Q: What does r2SCAN give for interstitial F in amorphous InGaZnO4 (charge -1, as a fluoride ion, with F bonded to Zn at 1.98 Å, Zn at 2.10 Å, Zn at 2.28 Å) (remark: a learned potential made the glass)?
A: The wavenumber of the highest harmonic normal mode of the defect in a frozen host is 402 cm-1 and the net Bader charge of that fluorine atom is -0.80 e.

Q: What does r2SCAN give for one H₂O added to a-Ga-Zn-O (Ga:Zn = 1:2), either as a molecule or as 2 OH (charge 0, as two hydroxyls, with O bonded to Ga at 1.98 Å, Zn at 2.06 Å, Zn at 2.11 Å, and O bonded to Zn at 2.03 Å, Zn at 2.08 Å, Zn at 2.09 Å) (remark: a learned potential made the glass)?
A: The wavenumber of the highest harmonic normal mode of the defect in a frozen host is 3715 cm-1 and the average partial charge of that oxygen from Bader analysis is -1.29 e.